Si-I, interstitial oxygen atom complexed with a lattice vacancy, charge +1, spin 1/2, about C2v symmetry, nucleus: Si with 4 Si at 2.35 to 2.37 Å, 3.63 Å from the atom with the most spin, mean of 4 alike by PBEsol on HSE06 geometries (remark: another electronic state than HSE06's; the isotropic part lacks core polarization) → isotropic hyperfine interaction with the ²⁹Si nucleus -3.97 MHz, anisotropic part b of the silicon-29 hyperfine interaction (where A∥ = a + 2b) -1.25 MHz